Relaxed structures from a DFT study of an adlayer of CO on Si/Ti-terminated Ti5Si3(0001)

They can include metastable forms and reference structures, such as a clean host or a free molecule. Learned potentials proposed many of the starting structures, and made any amorphous part.

A slab (COSi36Ti54, net moment 1.3 μB), relaxed in rev-vdW-DF2 with the first 48 atoms held:
92
Lattice="12.894 0 0 -6.447 11.1665 0 0 0 25" pbc="T T F"
Si 6.447 0.807 6
Si 2.525 1.458 6
Si 10.369 1.458 6
Ti 0 1.858 6
Ti 4.838 2.793 6
Ti 8.056 2.793 6
Si 0 4.529 6
Si 3.922 5.18 6
Si 8.972 5.18 6
Ti 6.447 5.58 6
Ti -1.609 6.515 6
Ti 1.609 6.515 6
Si 6.447 8.251 6
Si -2.525 8.902 6
Si 2.525 8.902 6
Ti 0 9.303 6
Ti -4.838 10.237 6
Ti 4.838 10.237 6
Ti 4.298 0 7.276
Ti 8.596 0 7.276
Ti -2.149 3.722 7.276
Ti 2.149 3.722 7.276
Ti -4.298 7.444 7.276
Ti 4.298 7.444 7.276
Ti 1.609 0.929 8.552
Ti 11.285 0.929 8.552
Ti 6.447 1.864 8.552
Si 3.922 2.264 8.552
Si 8.972 2.264 8.552
Si 0 2.915 8.552
Ti 4.838 4.651 8.552
Ti 8.056 4.651 8.552
Ti 0 5.586 8.552
Si -2.525 5.987 8.552
Si 2.525 5.987 8.552
Si 6.447 6.637 8.552
Ti -1.609 8.373 8.552
Ti 1.609 8.373 8.552
Ti 6.447 9.308 8.552
Si -3.922 9.709 8.552
Si 3.922 9.709 8.552
Si 0 10.36 8.552
Ti 4.298 0 9.829
Ti 8.596 0 9.829
Ti -2.149 3.722 9.829
Ti 2.149 3.722 9.829
Ti -4.298 7.444 9.829
Ti 4.298 7.444 9.829
Ti -1.586 6.532 11.02
Ti 1.586 6.532 11.019
Ti 0 9.251 11.035
Si 2.54 1.469 11.069
Si 10.352 1.47 11.069
Ti -0.001 1.825 11.072
Ti 4.859 2.809 11.08
Ti 8.035 2.81 11.079
Si 0 4.498 11.098
Si 3.879 5.205 11.133
Si 9.015 5.205 11.133
Ti 6.447 5.542 11.085
Si 6.447 8.218 11.085
Si -2.553 8.921 11.127
Si 2.552 8.92 11.126
Ti -4.875 10.254 11.081
Ti 4.874 10.253 11.082
Si 6.447 0.752 11.151
Ti 4.224 0.032 12.534
Ti 8.671 0.028 12.534
Ti 2.143 3.665 12.534
Ti 10.751 3.666 12.534
Ti 4.318 7.479 12.552
Ti 8.575 7.477 12.552
Si 0 10.516 13.428
Ti 1.625 0.927 13.465
Ti 11.27 0.927 13.464
Ti 6.447 1.966 13.462
Ti 8.048 4.649 13.491
Ti 4.846 4.65 13.491
Ti 0 5.623 13.531
Si -2.561 5.957 13.53
Si 2.561 5.956 13.53
Ti -1.482 8.367 13.526
Ti 1.48 8.366 13.525
Ti 6.448 9.286 13.473
Si 3.955 2.294 13.72
Si 8.94 2.293 13.717
Si 0 2.858 13.68
Si 6.447 6.601 13.693
Si -3.951 9.723 13.699
Si 3.953 9.724 13.703
C 0 7.157 14.679
O -0.001 8.35 15.164

A slab (COSi36Ti54, net moment 1.9 μB), relaxed in rev-vdW-DF2 with the first 48 atoms held:
92
Lattice="12.894 0 0 -6.447 11.1665 0 0 0 25" pbc="T T F"
Si 6.447 0.807 6
Si 2.525 1.458 6
Si 10.369 1.458 6
Ti 0 1.858 6
Ti 4.838 2.793 6
Ti 8.056 2.793 6
Si 0 4.529 6
Si 3.922 5.18 6
Si 8.972 5.18 6
Ti 6.447 5.58 6
Ti -1.609 6.515 6
Ti 1.609 6.515 6
Si 6.447 8.251 6
Si -2.525 8.902 6
Si 2.525 8.902 6
Ti 0 9.303 6
Ti -4.838 10.237 6
Ti 4.838 10.237 6
Ti 4.298 0 7.276
Ti 8.596 0 7.276
Ti -2.149 3.722 7.276
Ti 2.149 3.722 7.276
Ti -4.298 7.444 7.276
Ti 4.298 7.444 7.276
Ti 1.609 0.929 8.552
Ti 11.285 0.929 8.552
Ti 6.447 1.864 8.552
Si 3.922 2.264 8.552
Si 8.972 2.264 8.552
Si 0 2.915 8.552
Ti 4.838 4.651 8.552
Ti 8.056 4.651 8.552
Ti 0 5.586 8.552
Si -2.525 5.987 8.552
Si 2.525 5.987 8.552
Si 6.447 6.637 8.552
Ti -1.609 8.373 8.552
Ti 1.609 8.373 8.552
Ti 6.447 9.308 8.552
Si -3.922 9.709 8.552
Si 3.922 9.709 8.552
Si 0 10.36 8.552
Ti 4.298 0 9.829
Ti 8.596 0 9.829
Ti -2.149 3.722 9.829
Ti 2.149 3.722 9.829
Ti -4.298 7.444 9.829
Ti 4.298 7.444 9.829
Ti 1.579 6.53 11.028
Ti -0.002 9.271 11.028
Si 6.443 0.751 11.139
Si 2.537 1.465 11.067
Si 10.341 1.476 11.087
Ti -0.009 1.822 11.08
Ti 4.859 2.806 11.081
Ti 8.02 2.799 11.076
Si -0.002 4.49 11.108
Si 3.871 5.205 11.14
Si 9.004 5.198 11.105
Ti 6.434 5.545 11.076
Ti -1.572 6.537 11.065
Si 6.449 8.216 11.088
Si -2.558 8.92 11.107
Si 2.548 8.916 11.107
Ti -4.873 10.248 11.08
Ti 4.865 10.252 11.088
Ti 4.223 0.016 12.536
Ti 8.651 0 12.539
Ti 2.125 3.648 12.537
Ti -2.145 3.723 12.532
Ti -4.293 7.448 12.532
Ti 4.325 7.492 12.539
Ti 1.432 8.271 13.443
Ti 1.625 0.938 13.464
Ti 11.25 0.928 13.472
Ti 6.447 1.921 13.477
Ti 4.887 4.623 13.477
Ti 8.049 4.648 13.463
Si 2.617 5.928 13.499
Ti 6.428 9.28 13.473
Si -0.005 10.469 13.5
Ti 0.017 5.577 13.559
Si -2.49 6.006 13.647
Ti -1.61 8.393 13.56
Si 3.955 2.283 13.713
Si 8.945 2.288 13.678
Si -0.019 2.857 13.691
Si 6.454 6.604 13.676
Si -3.983 9.722 13.692
Si 3.936 9.717 13.72
O 0.026 7.459 14.586
C -1.164 6.774 14.828

A slab (C4O4Si36Ti54, net moment 1.2 μB), relaxed in rev-vdW-DF2 with the first 48 atoms held:
98
Lattice="12.894 0 0 -6.447 11.1665 0 0 0 25" pbc="T T F"
Si 6.447 0.807 6
Si 2.525 1.458 6
Si 10.369 1.458 6
Ti 0 1.858 6
Ti 4.838 2.793 6
Ti 8.056 2.793 6
Si 0 4.529 6
Si 3.922 5.18 6
Si 8.972 5.18 6
Ti 6.447 5.58 6
Ti -1.609 6.515 6
Ti 1.609 6.515 6
Si 6.447 8.251 6
Si -2.525 8.902 6
Si 2.525 8.902 6
Ti 0 9.303 6
Ti -4.838 10.237 6
Ti 4.838 10.237 6
Ti 4.298 0 7.276
Ti 8.596 0 7.276
Ti -2.149 3.722 7.276
Ti 2.149 3.722 7.276
Ti -4.298 7.444 7.276
Ti 4.298 7.444 7.276
Ti 1.609 0.929 8.552
Ti 11.285 0.929 8.552
Ti 6.447 1.864 8.552
Si 3.922 2.264 8.552
Si 8.972 2.264 8.552
Si 0 2.915 8.552
Ti 4.838 4.651 8.552
Ti 8.056 4.651 8.552
Ti 0 5.586 8.552
Si -2.525 5.987 8.552
Si 2.525 5.987 8.552
Si 6.447 6.637 8.552
Ti -1.609 8.373 8.552
Ti 1.609 8.373 8.552
Ti 6.447 9.308 8.552
Si -3.922 9.709 8.552
Si 3.922 9.709 8.552
Si 0 10.36 8.552
Ti 4.298 0 9.829
Ti 8.596 0 9.829
Ti -2.149 3.722 9.829
Ti 2.149 3.722 9.829
Ti -4.298 7.444 9.829
Ti 4.298 7.444 9.829
Ti -0.007 1.818 10.993
Ti 4.849 2.795 11.034
Ti 8.038 2.808 11.039
Ti 6.453 5.516 11.044
Ti -1.581 6.535 11.046
Ti 1.591 6.522 11.045
Ti -0.001 9.257 11.018
Ti -4.87 10.239 11.028
Ti 4.881 10.254 11.047
Si 6.443 0.762 11.128
Si 2.537 1.462 11.083
Si 10.346 1.471 11.118
Si 3.901 5.187 11.125
Si -2.555 8.928 11.12
Si 0.004 4.479 11.19
Si 9.01 5.2 11.155
Si 6.446 8.19 11.18
Si 2.562 8.927 11.162
Ti 4.257 0.033 12.504
Ti 8.611 0.054 12.506
Ti 2.207 3.684 12.515
Ti 4.252 7.399 12.532
Ti 10.711 3.696 12.56
Ti -4.244 7.465 12.554
Si -0.011 10.462 13.432
Ti 11.334 0.806 13.53
Ti 1.577 0.902 13.532
Ti 6.458 1.945 13.522
Si 0.002 2.903 13.491
Ti 4.975 4.669 13.538
Si 6.458 6.795 13.469
Ti 1.423 8.306 13.5
Ti -1.531 8.376 13.509
Ti 6.383 9.46 13.532
Si 3.778 9.623 13.478
Si 3.93 2.264 13.644
Ti 7.94 4.664 13.555
Si -2.549 5.946 13.608
Si 2.541 5.927 13.613
Si -3.889 9.704 13.6
Si 8.999 2.255 13.657
Ti 0.019 5.552 13.716
C 0.251 0.176 14.712
C 6.45 3.438 14.724
C -0.089 7.185 14.714
O 6.443 4.615 15.217
O -0.082 8.346 15.222
O 5.669 10.765 15.203
C 0.581 4.702 15.542
O 0.882 4.311 16.582

A slab (C4O4Si36Ti54, net moment 1.2 μB), relaxed in rev-vdW-DF2 with the first 48 atoms held:
98
Lattice="12.894 0 0 -6.447 11.1665 0 0 0 25" pbc="T T F"
Si 6.447 0.807 6
Si 2.525 1.458 6
Si 10.369 1.458 6
Ti 0 1.858 6
Ti 4.838 2.793 6
Ti 8.056 2.793 6
Si 0 4.529 6
Si 3.922 5.18 6
Si 8.972 5.18 6
Ti 6.447 5.58 6
Ti -1.609 6.515 6
Ti 1.609 6.515 6
Si 6.447 8.251 6
Si -2.525 8.902 6
Si 2.525 8.902 6
Ti 0 9.303 6
Ti -4.838 10.237 6
Ti 4.838 10.237 6
Ti 4.298 0 7.276
Ti 8.596 0 7.276
Ti -2.149 3.722 7.276
Ti 2.149 3.722 7.276
Ti -4.298 7.444 7.276
Ti 4.298 7.444 7.276
Ti 1.609 0.929 8.552
Ti 11.285 0.929 8.552
Ti 6.447 1.864 8.552
Si 3.922 2.264 8.552
Si 8.972 2.264 8.552
Si 0 2.915 8.552
Ti 4.838 4.651 8.552
Ti 8.056 4.651 8.552
Ti 0 5.586 8.552
Si -2.525 5.987 8.552
Si 2.525 5.987 8.552
Si 6.447 6.637 8.552
Ti -1.609 8.373 8.552
Ti 1.609 8.373 8.552
Ti 6.447 9.308 8.552
Si -3.922 9.709 8.552
Si 3.922 9.709 8.552
Si 0 10.36 8.552
Ti 4.298 0 9.829
Ti 8.596 0 9.829
Ti -2.149 3.722 9.829
Ti 2.149 3.722 9.829
Ti -4.298 7.444 9.829
Ti 4.298 7.444 9.829
Ti -0.01 1.831 10.998
Ti 4.849 2.791 11.034
Ti 8.014 2.82 11.049
Ti 6.454 5.54 11.027
Ti 1.594 6.526 11.033
Ti -0.006 9.259 11.036
Ti -4.881 10.245 11.025
Ti 4.879 10.252 11.049
Si 2.534 1.463 11.082
Si 3.901 5.184 11.093
Si 9.009 5.198 11.144
Ti -1.583 6.54 11.051
Si -2.571 8.931 11.141
Si 6.443 0.763 11.16
Si 10.33 1.481 11.16
Si 0.01 4.496 11.161
Si 6.446 8.198 11.158
Si 2.564 8.918 11.156
Ti 4.257 0.047 12.524
Ti -2.128 3.745 12.531
Ti 2.188 3.691 12.491
Ti 4.288 7.391 12.527
Ti 2.15 11.163 12.509
Ti -4.282 7.431 12.581
Ti 11.409 0.762 13.514
Ti 1.58 0.891 13.53
Ti 6.522 2.021 13.53
Si 9.116 2.195 13.498
Si 0.014 2.891 13.509
Ti 4.884 4.642 13.53
Ti 1.412 8.326 13.501
Ti -1.54 8.396 13.52
Si 3.793 9.604 13.485
Si -0.024 10.503 13.466
Si 3.924 2.273 13.635
Ti 8.016 4.548 13.552
Si -2.545 5.964 13.628
Si 2.521 5.951 13.584
Si 6.455 6.675 13.585
Ti 6.384 9.37 13.558
Si -3.894 9.686 13.579
Ti 0.016 5.555 13.709
C 0.294 0.103 14.714
C 6.2 3.908 14.717
C -0.098 7.189 14.706
O 7.215 3.314 15.214
O -0.084 8.352 15.213
O 5.718 10.683 15.208
C 0.619 4.714 15.527
O 0.938 4.329 16.563

A slab (C4O4Si36Ti54, net moment 1.2 μB), relaxed in rev-vdW-DF2 with the first 48 atoms held:
98
Lattice="12.894 0 0 -6.447 11.1665 0 0 0 25" pbc="T T F"
Si 6.447 0.807 6
Si 2.525 1.458 6
Si 10.369 1.458 6
Ti 0 1.858 6
Ti 4.838 2.793 6
Ti 8.056 2.793 6
Si 0 4.529 6
Si 3.922 5.18 6
Si 8.972 5.18 6
Ti 6.447 5.58 6
Ti -1.609 6.515 6
Ti 1.609 6.515 6
Si 6.447 8.251 6
Si -2.525 8.902 6
Si 2.525 8.902 6
Ti 0 9.303 6
Ti -4.838 10.237 6
Ti 4.838 10.237 6
Ti 4.298 0 7.276
Ti 8.596 0 7.276
Ti -2.149 3.722 7.276
Ti 2.149 3.722 7.276
Ti -4.298 7.444 7.276
Ti 4.298 7.444 7.276
Ti 1.609 0.929 8.552
Ti 11.285 0.929 8.552
Ti 6.447 1.864 8.552
Si 3.922 2.264 8.552
Si 8.972 2.264 8.552
Si 0 2.915 8.552
Ti 4.838 4.651 8.552
Ti 8.056 4.651 8.552
Ti 0 5.586 8.552
Si -2.525 5.987 8.552
Si 2.525 5.987 8.552
Si 6.447 6.637 8.552
Ti -1.609 8.373 8.552
Ti 1.609 8.373 8.552
Ti 6.447 9.308 8.552
Si -3.922 9.709 8.552
Si 3.922 9.709 8.552
Si 0 10.36 8.552
Ti 4.298 0 9.829
Ti 8.596 0 9.829
Ti -2.149 3.722 9.829
Ti 2.149 3.722 9.829
Ti -4.298 7.444 9.829
Ti 4.298 7.444 9.829
Ti -0.002 1.831 10.999
Ti 4.875 2.81 11.032
Ti 8.037 2.802 11.038
Ti 6.449 5.542 11.027
Ti -1.585 6.532 11.037
Ti 1.592 6.53 11.046
Ti 0.003 9.258 11.036
Ti -4.865 10.24 11.033
Ti 4.891 10.258 11.048
Si 2.557 1.475 11.115
Si 10.348 1.472 11.13
Si 3.899 5.185 11.12
Si 9.008 5.198 11.12
Si -2.554 8.915 11.104
Si 6.441 0.761 11.165
Si -0.001 4.498 11.154
Si 6.447 8.2 11.165
Si 2.574 8.929 11.178
Ti 8.606 0.062 12.53
Ti 2.149 3.728 12.488
Ti 10.744 3.71 12.535
Ti -2.197 11.129 12.503
Ti 4.292 7.376 12.553
Ti -4.267 7.463 12.559
Ti 11.345 0.784 13.533
Ti 1.525 0.869 13.508
Ti 6.405 2.027 13.527
Si 3.834 2.209 13.475
Si -0.009 2.885 13.523
Ti 4.914 4.552 13.535
Ti 8.04 4.643 13.548
Ti 1.422 8.324 13.509
Ti -1.528 8.402 13.505
Si 3.776 9.608 13.468
Si -0.006 10.51 13.461
Si 9.018 2.265 13.634
Si 2.546 5.944 13.62
Si -2.519 5.973 13.592
Si 6.467 6.681 13.578
Ti 6.365 9.375 13.56
Si -3.92 9.686 13.638
Ti 0.031 5.553 13.711
C 0.245 0.116 14.72
C 6.717 3.907 14.725
C -0.09 7.188 14.702
O 5.7 3.326 15.227
O -0.099 8.353 15.207
O 5.671 10.701 15.217
C 0.563 4.702 15.549
O 0.852 4.313 16.593

A slab (C6O6Si36Ti54, net moment 1.2 μB), relaxed in rev-vdW-DF2 with the first 48 atoms held:
102
Lattice="12.894 0 0 -6.447 11.1665 0 0 0 25" pbc="T T F"
Si 6.447 0.807 6
Si 2.525 1.458 6
Si 10.369 1.458 6
Ti 0 1.858 6
Ti 4.838 2.793 6
Ti 8.056 2.793 6
Si 0 4.529 6
Si 3.922 5.18 6
Si 8.972 5.18 6
Ti 6.447 5.58 6
Ti -1.609 6.515 6
Ti 1.609 6.515 6
Si 6.447 8.251 6
Si -2.525 8.902 6
Si 2.525 8.902 6
Ti 0 9.303 6
Ti -4.838 10.237 6
Ti 4.838 10.237 6
Ti 4.298 0 7.276
Ti 8.596 0 7.276
Ti -2.149 3.722 7.276
Ti 2.149 3.722 7.276
Ti -4.298 7.444 7.276
Ti 4.298 7.444 7.276
Ti 1.609 0.929 8.552
Ti 11.285 0.929 8.552
Ti 6.447 1.864 8.552
Si 3.922 2.264 8.552
Si 8.972 2.264 8.552
Si 0 2.915 8.552
Ti 4.838 4.651 8.552
Ti 8.056 4.651 8.552
Ti 0 5.586 8.552
Si -2.525 5.987 8.552
Si 2.525 5.987 8.552
Si 6.447 6.637 8.552
Ti -1.609 8.373 8.552
Ti 1.609 8.373 8.552
Ti 6.447 9.308 8.552
Si -3.922 9.709 8.552
Si 3.922 9.709 8.552
Si 0 10.36 8.552
Ti 4.298 0 9.829
Ti 8.596 0 9.829
Ti -2.149 3.722 9.829
Ti 2.149 3.722 9.829
Ti -4.298 7.444 9.829
Ti 4.298 7.444 9.829
Ti 0.005 1.819 10.991
Ti 4.872 2.793 10.996
Ti 8.036 2.807 11.049
Ti 6.466 5.514 11.023
Ti -1.575 6.527 11.04
Ti 0.011 9.245 11.018
Ti 4.874 10.256 11.029
Si 6.448 0.749 11.141
Si 10.349 1.472 11.076
Si 3.924 5.176 11.086
Si 9.014 5.197 11.149
Ti 1.603 6.519 11.071
Si -2.537 8.916 11.094
Ti -4.864 10.246 11.071
Si 2.555 1.48 11.175
Si 0 4.484 11.191
Si 6.447 8.19 11.219
Si 2.572 8.924 11.163
Ti 8.639 0.066 12.506
Ti 10.694 3.668 12.545
Ti 2.211 3.792 12.517
Ti 4.215 7.345 12.537
Ti -4.219 7.48 12.521
Ti -2.193 11.119 12.516
Ti 11.374 0.809 13.446
Si 6.462 6.767 13.41
Si 0.014 10.465 13.432
Ti 6.46 1.935 13.531
Si 3.939 2.252 13.502
Si 0.031 2.913 13.452
Ti 5.035 4.601 13.487
Ti -1.477 8.347 13.495
Ti 1.485 8.349 13.517
Si 3.822 9.618 13.452
Ti 7.984 4.678 13.559
Si -2.546 5.938 13.591
Ti 1.615 0.95 13.713
Si 8.996 2.255 13.692
Ti -0.022 5.559 13.715
Si 2.521 5.954 13.742
Ti 6.428 9.347 13.683
Si -3.908 9.698 13.681
C 0.168 0.203 14.731
C 6.511 3.435 14.725
C 0.005 7.192 14.718
O 6.52 4.611 15.214
O -0.003 8.351 15.225
O 5.56 10.897 15.236
C 7.223 8.501 15.439
C 2.052 1.92 15.509
C -0.334 4.641 15.573
O 7.606 8.057 16.433
O 2.218 2.417 16.535
O -0.506 4.21 16.625

A slab (C6O6Si36Ti54, net moment 1.3 μB), relaxed in rev-vdW-DF2 with the first 48 atoms held:
102
Lattice="12.894 0 0 -6.447 11.1665 0 0 0 25" pbc="T T F"
Si 6.447 0.807 6
Si 2.525 1.458 6
Si 10.369 1.458 6
Ti 0 1.858 6
Ti 4.838 2.793 6
Ti 8.056 2.793 6
Si 0 4.529 6
Si 3.922 5.18 6
Si 8.972 5.18 6
Ti 6.447 5.58 6
Ti -1.609 6.515 6
Ti 1.609 6.515 6
Si 6.447 8.251 6
Si -2.525 8.902 6
Si 2.525 8.902 6
Ti 0 9.303 6
Ti -4.838 10.237 6
Ti 4.838 10.237 6
Ti 4.298 0 7.276
Ti 8.596 0 7.276
Ti -2.149 3.722 7.276
Ti 2.149 3.722 7.276
Ti -4.298 7.444 7.276
Ti 4.298 7.444 7.276
Ti 1.609 0.929 8.552
Ti 11.285 0.929 8.552
Ti 6.447 1.864 8.552
Si 3.922 2.264 8.552
Si 8.972 2.264 8.552
Si 0 2.915 8.552
Ti 4.838 4.651 8.552
Ti 8.056 4.651 8.552
Ti 0 5.586 8.552
Si -2.525 5.987 8.552
Si 2.525 5.987 8.552
Si 6.447 6.637 8.552
Ti -1.609 8.373 8.552
Ti 1.609 8.373 8.552
Ti 6.447 9.308 8.552
Si -3.922 9.709 8.552
Si 3.922 9.709 8.552
Si 0 10.36 8.552
Ti 4.298 0 9.829
Ti 8.596 0 9.829
Ti -2.149 3.722 9.829
Ti 2.149 3.722 9.829
Ti -4.298 7.444 9.829
Ti 4.298 7.444 9.829
Ti -0.009 1.803 11.022
Ti 4.845 2.794 11.028
Ti 6.451 5.535 11.028
Ti -1.573 6.52 11.045
Ti 0.015 9.243 11
Ti -4.843 10.228 11.034
Ti 4.872 10.258 11.028
Si 2.538 1.459 11.118
Si 10.334 1.482 11.143
Ti 8.023 2.816 11.054
Si 3.9 5.189 11.128
Si 9.007 5.206 11.132
Ti 1.593 6.522 11.051
Si -2.529 8.901 11.073
Si 2.566 8.921 11.145
Si 6.436 0.757 11.19
Si 0.001 4.478 11.167
Si 6.453 8.192 11.171
Ti 8.638 0.024 12.526
Ti 2.179 3.7 12.502
Ti 10.707 3.725 12.548
Ti 4.256 7.421 12.528
Ti -4.202 7.484 12.54
Ti -2.238 11.1 12.487
Si 6.47 6.784 13.419
Si -0.005 10.429 13.384
Ti 1.503 0.854 13.516
Si 0.007 2.886 13.528
Ti 5.014 4.601 13.499
Ti 7.988 4.689 13.529
Ti 1.469 8.308 13.506
Ti -1.511 8.365 13.487
Si 3.879 2.201 13.565
Si 8.96 2.266 13.625
Si 2.57 5.917 13.623
Si -2.53 5.958 13.633
Ti 6.416 9.45 13.563
Si 3.865 9.649 13.568
Ti 11.283 0.936 13.665
Ti 6.395 1.872 13.707
Ti 0.031 5.55 13.704
Si -3.933 9.701 13.731
C 6.531 3.497 14.715
C -0.059 7.185 14.703
C 5.848 10.73 14.943
O 6.531 4.672 15.198
O -0.067 8.338 15.22
C 5.736 0.99 15.486
O 11.731 0.449 15.622
C 1.89 1.263 15.574
C 0.478 4.697 15.563
O 5.378 0.567 16.494
O 0.719 4.312 16.619
O 2.091 1.471 16.682

A slab (C6O6Si36Ti54, net moment 1.2 μB), relaxed in rev-vdW-DF2 with the first 48 atoms held:
102
Lattice="12.894 0 0 -6.447 11.1665 0 0 0 25" pbc="T T F"
Si 6.447 0.807 6
Si 2.525 1.458 6
Si 10.369 1.458 6
Ti 0 1.858 6
Ti 4.838 2.793 6
Ti 8.056 2.793 6
Si 0 4.529 6
Si 3.922 5.18 6
Si 8.972 5.18 6
Ti 6.447 5.58 6
Ti -1.609 6.515 6
Ti 1.609 6.515 6
Si 6.447 8.251 6
Si -2.525 8.902 6
Si 2.525 8.902 6
Ti 0 9.303 6
Ti -4.838 10.237 6
Ti 4.838 10.237 6
Ti 4.298 0 7.276
Ti 8.596 0 7.276
Ti -2.149 3.722 7.276
Ti 2.149 3.722 7.276
Ti -4.298 7.444 7.276
Ti 4.298 7.444 7.276
Ti 1.609 0.929 8.552
Ti 11.285 0.929 8.552
Ti 6.447 1.864 8.552
Si 3.922 2.264 8.552
Si 8.972 2.264 8.552
Si 0 2.915 8.552
Ti 4.838 4.651 8.552
Ti 8.056 4.651 8.552
Ti 0 5.586 8.552
Si -2.525 5.987 8.552
Si 2.525 5.987 8.552
Si 6.447 6.637 8.552
Ti -1.609 8.373 8.552
Ti 1.609 8.373 8.552
Ti 6.447 9.308 8.552
Si -3.922 9.709 8.552
Si 3.922 9.709 8.552
Si 0 10.36 8.552
Ti 4.298 0 9.829
Ti 8.596 0 9.829
Ti -2.149 3.722 9.829
Ti 2.149 3.722 9.829
Ti -4.298 7.444 9.829
Ti 4.298 7.444 9.829
Ti 0.008 1.787 10.992
Ti 4.864 2.795 11.039
Ti 6.455 5.509 10.992
Ti -1.582 6.517 11.039
Ti 0.008 9.232 10.992
Ti 4.864 10.239 11.039
Si 2.555 1.475 11.129
Si 10.357 1.459 11.099
Ti 8.044 2.795 11.066
Si 3.91 5.181 11.1
Si 9.002 5.197 11.129
Ti 1.597 6.517 11.066
Si -2.537 8.903 11.099
Si 2.555 8.919 11.129
Ti -4.85 10.24 11.066
Si 6.444 0.748 11.2
Si -0.003 4.47 11.2
Si 6.444 8.192 11.2
Ti 8.668 0.028 12.534
Ti 10.656 3.674 12.519
Ti 2.222 3.75 12.533
Ti 4.209 7.396 12.519
Ti -4.226 7.473 12.534
Ti -2.238 11.118 12.519
Si 0.005 2.982 13.36
Si 6.452 6.705 13.36
Si 0.005 10.427 13.36
Ti 1.524 0.918 13.515
Ti 11.438 0.873 13.488
Ti 4.991 4.595 13.488
Ti 7.971 4.641 13.515
Ti -1.456 8.318 13.488
Ti 1.524 8.363 13.515
Si 3.892 2.211 13.601
Si -2.554 5.933 13.601
Si 3.892 9.655 13.601
Ti 6.425 1.86 13.706
Si 8.989 2.226 13.699
Ti -0.022 5.582 13.706
Si 2.541 5.948 13.699
Ti 6.424 9.305 13.706
Si -3.906 9.671 13.699
C 6.497 3.485 14.725
C 0.049 7.207 14.724
C 6.496 10.929 14.724
O 0.048 0.922 15.227
O 6.496 4.645 15.227
O 0.048 8.367 15.227
C 5.989 0.925 15.53
C -0.457 4.647 15.53
C 5.987 8.37 15.53
O 5.753 0.475 16.561
O -0.694 4.197 16.561
O 5.749 7.92 16.561

A slab (C6O6Si36Ti54, net moment 1.2 μB), relaxed in rev-vdW-DF2 with the first 48 atoms held:
102
Lattice="12.894 0 0 -6.447 11.1665 0 0 0 25" pbc="T T F"
Si 6.447 0.807 6
Si 2.525 1.458 6
Si 10.369 1.458 6
Ti 0 1.858 6
Ti 4.838 2.793 6
Ti 8.056 2.793 6
Si 0 4.529 6
Si 3.922 5.18 6
Si 8.972 5.18 6
Ti 6.447 5.58 6
Ti -1.609 6.515 6
Ti 1.609 6.515 6
Si 6.447 8.251 6
Si -2.525 8.902 6
Si 2.525 8.902 6
Ti 0 9.303 6
Ti -4.838 10.237 6
Ti 4.838 10.237 6
Ti 4.298 0 7.276
Ti 8.596 0 7.276
Ti -2.149 3.722 7.276
Ti 2.149 3.722 7.276
Ti -4.298 7.444 7.276
Ti 4.298 7.444 7.276
Ti 1.609 0.929 8.552
Ti 11.285 0.929 8.552
Ti 6.447 1.864 8.552
Si 3.922 2.264 8.552
Si 8.972 2.264 8.552
Si 0 2.915 8.552
Ti 4.838 4.651 8.552
Ti 8.056 4.651 8.552
Ti 0 5.586 8.552
Si -2.525 5.987 8.552
Si 2.525 5.987 8.552
Si 6.447 6.637 8.552
Ti -1.609 8.373 8.552
Ti 1.609 8.373 8.552
Ti 6.447 9.308 8.552
Si -3.922 9.709 8.552
Si 3.922 9.709 8.552
Si 0 10.36 8.552
Ti 4.298 0 9.829
Ti 8.596 0 9.829
Ti -2.149 3.722 9.829
Ti 2.149 3.722 9.829
Ti -4.298 7.444 9.829
Ti 4.298 7.444 9.829
Ti -0.002 1.827 11.019
Ti 4.864 2.803 11.002
Ti 8.044 2.816 11.045
Ti 6.469 5.516 11.044
Ti -1.561 6.544 11.042
Ti 1.601 6.513 11.04
Ti -0.007 9.281 11.039
Ti -4.875 10.247 11.042
Ti 4.87 10.247 11.026
Si 6.447 0.785 11.093
Si 10.345 1.47 11.114
Si 3.921 5.183 11.084
Si -2.558 8.932 11.118
Si 2.552 1.472 11.165
Si 0.009 4.48 11.19
Si 9.028 5.207 11.169
Si 6.444 8.186 11.167
Si 2.552 8.92 11.169
Ti 8.577 0.05 12.486
Ti 2.23 3.757 12.511
Ti 4.237 7.358 12.521
Ti -4.248 7.485 12.547
Ti -2.126 11.162 12.517
Ti 10.733 3.681 12.556
Si 3.774 9.617 13.425
Ti 11.36 0.81 13.496
Ti 6.47 1.91 13.535
Si 3.956 2.265 13.539
Si 0.038 2.946 13.523
Ti 5.003 4.641 13.499
Si 6.459 6.792 13.464
Ti 1.476 8.277 13.538
Ti 6.386 9.439 13.497
Si 9.01 2.243 13.65
Ti 7.959 4.659 13.563
Si -2.546 5.935 13.558
Ti -1.598 8.403 13.588
Si -3.908 9.742 13.598
Si 0.024 10.357 13.591
Ti 1.61 0.957 13.707
Ti 0.009 5.614 13.718
Si 2.53 5.955 13.736
C 0.202 0.113 14.698
C 6.465 3.425 14.707
C -0.601 7.071 14.906
O 6.457 4.603 15.199
O 5.632 10.706 15.2
C 1.691 9.043 15.511
C 2.255 1.598 15.599
C 0.572 4.873 15.579
O -1.166 7.917 15.618
O 0.84 4.541 16.648
O 1.802 9.438 16.583
O 2.538 1.897 16.671
